First-principles data

Compound; Theory; B0 [GPa]; experiment
high quartz (silica); SevenNet-0 (machine-learned potential); 133; bulk modulus 54 GPa (high quartz, high-temperature phase)